## perovskite-phase CaTiO3 with Sn occupying 4 of the Ti sites in 8 formula units, one quasi-random cell, stress-free
PBEsol results
remark: not checked against measurements
relative energy ΔE referenced to 0.5 perovskite CaTiO3 and 0.5 perovskite CaSnO3: 49.1 meV per formula unit